Calculated properties

## CoAuSn2 in P-3m1
r2SCAN results
abs(m_spin) on Co (SOC): 0.66 μB